{"formula": "rock-salt yttrium(III) nitride", "sg": "Fm-3m, no. 225", "case": "under +1.12% shear between [001] and [110]", "measured": "unstrained YN (Fm-3m): band gap 1.5 eV", "xc": "DSH", "calculated band gap [eV]": 1.16}
{"formula": "BaCdBiCl", "sg": "P4/nmm, no. 129", "xc": "TASK", "calculated smallest valence-to-conduction band gap at the same k-point [eV]": 0.235}